Computed values

Task: estimate the DD-r²SCANH result for BaZnTe2O7 (Ama2) (-2% (001) biaxial strain).
Answer: calculated band gap Eg 4.8 eV

Task: estimate the HSE06 result for MgZrN2 (I41/amd) (-2% biaxial strain in the (001) plane).
Answer: calculated band gap Eg 1.7 eV

Q: What does LDA give for K5NaO2Po (P4/mmm)?
A: The calculated band gap Eg is 0.7 eV.

Task: estimate the LDA result for MgRhPdZn (F-43m).
Answer: calculated band gap Eg 0.0 eV

Q: What does DSH give for TiGeSi2O8 (Immm) (-0.8% (001) biaxial strain)?
A: The calculated band gap Eg is 5.0 eV.

Task: estimate the HSE06 result for ordered Ba0.25Sr0.75CuSb (C2/m) (remark: doubtful).
Answer: calculated band gap Eg 0.4 eV

Q: What does OFR2 give for YCuAl (P-62m)?
A: The calculated band gap Eg is 0.0 eV.

Task: estimate the HSE06 result for chalcopyrite cadmium silicon diarsenide (I-42d).
Answer: calculated band gap Eg 1.4 eV
Experimentally, it has a band gap of 1.6 eV (chalcopyrite, 298 K).